{"compound": "AuPtW", "space_group": "P4/nmm", "system": "(001) facet, t_film = 12.3 Å", "method": "r²SCAN", "remark": "doubtful", "work function [eV]": 5.08}
{"compound": "Pt2SrAs2", "space_group": "P2_1/c", "system": "(010) facet, t_film = 4.5 Å", "method": "mBEEF", "work function [eV]": 3.59}
{"compound": "ZnCuPd3", "space_group": "Cmcm", "system": "(001) facet, t_film = 8.1 Å", "method": "HSE06", "work function [eV]": 4.79}
{"compound": "ScCu4P2", "space_group": "R-3m", "system": "(11-20) surface, 3.9 Å film", "method": "r²SCAN", "work function [eV]": 4.46}
{"compound": "Ni3Fe2Mn", "space_group": "C2/m", "system": "(100) facet, t_film = 7.4 Å", "method": "SOGGA", "work function [eV]": 4.15}
{"compound": "NbAuAl", "space_group": "P-6m2", "system": "(11-20) surface, 6.6 Å film", "method": "MS-B86bl", "remark": "doubtful: the smearing may have much effect on the result", "work function [eV]": 4.51}
{"compound": "PdSc3O", "system": "(100) surface slab, slab thickness of about 9 Å, indexed in the ordered cell, Sc atoms nearest the surface replaced with Lu", "method": "r²SCAN", "work function [eV]": 2.73}
{"compound": "GaPdZr2", "space_group": "P4/mmm", "system": "(110) facet, t_film = 10.7 Å", "method": "v2-sregTM", "work function [eV]": 3.89}
{"compound": "AgTa8", "space_group": "I4/mmm", "system": "(100) facet, t_film = 9.6 Å", "method": "GGA-PBEsol", "work function [eV]": 4.01}
{"compound": "Mg3Y3RhPd2", "space_group": "P-62m", "system": "(10-10) surface, 6.3 Å film", "method": "GGA-PBEsol", "work function [eV]": 3.26}
{"compound": "AlZnLa", "space_group": "C2/m", "system": "(100) facet, t_film = 7.6 Å", "method": "LDA", "work function [eV]": 4.20}
{"compound": "CuAgLa2", "space_group": "P4/mmm", "system": "(110) facet, t_film = 10.5 Å", "method": "GGA-PBEsol", "work function [eV]": 2.82}
{"compound": "monoclinic Bi2Rh", "system": "(010) facet, t_film = 3.4 Å", "method": "r²SCAN", "work function [eV]": 4.40}
{"compound": "Ti2GeSi3", "space_group": "Pmm2", "system": "(110) facet, t_film = 4.5 Å", "method": "HSE06", "work function [eV]": 3.94}
{"compound": "AlGa2B2P5", "space_group": "Cm", "system": "(010) facet, t_film = 5.3 Å", "method": "LDA", "work function [eV]": 5.43}
{"compound": "MoSi2-type AlAu2", "system": "(101) facet, t_film = 15.6 Å", "method": "MS0", "work function [eV]": 4.84}
{"compound": "TiAuZn2", "space_group": "F-43m", "system": "(110) surface, 11.0 Å film", "method": "r²SCAN+SOC", "work function [eV]": 4.52}
{"compound": "Ga2Au2CaSr", "space_group": "P-3m1", "system": "(11-20) facet, t_film = 4.6 Å", "method": "r²SCAN", "work function [eV]": 3.29}
{"compound": "Sc3O", "space_group": "R-3c", "system": "(10-10) facet, t_film = 4.8 Å", "method": "GGA-PBEsol", "work function [eV]": 3.03}
{"compound": "Ni5ZrSc4", "space_group": "P4/mmm", "system": "(101) facet, t_film = 9.2 Å", "method": "HSE06", "work function [eV]": 3.67}
{"compound": "Pd2ThGe2", "system": "(100) surface slab, about 8 Å thick, with silicon in place of the outermost germanium", "method": "r²SCAN", "work function [eV]": 4.17}
{"compound": "Al5Ni2RhRu2", "space_group": "P4mm", "system": "(110) facet, t_film = 6.3 Å", "method": "vdW-DF-C09", "work function [eV]": 4.75}
{"compound": "Sn6CuAu3Pd2", "space_group": "P-3m1", "system": "(10-10) facet, t_film = 3.6 Å", "method": "r²SCAN+SOC", "work function [eV]": 4.55}
{"compound": "Ga4Pt2Y3", "space_group": "C2/m", "system": "(110) facet, t_film = 7.9 Å", "method": "r²SCAN", "work function [eV]": 3.86}